[DFT-PBEsol] Mg3IrCu2 in P-3m1: density of states within about 0.4 eV of the Fermi level = 0.316 states/eV per atom
[HISS] AuNiTi2 in P4mm, No. 99, (110) facet, 6.7 Å thick film: work function = 4.4 eV
[DFT-HSE06] CuIr4La2P3 in P-4m2, No. 115: density of states within about 0.4 eV of the Fermi level = 0.249 states/eV per atom
[DFT-HSE06] CaLaPt4Sn2 in P-6m2, No. 187, neutral interstitial Ca (Ca_{i}), 32-atom cell, μi = μi(pure element) (remark: doubtful: it includes the strain energy of another functional's geometry): defect formation energy = 0.6 eV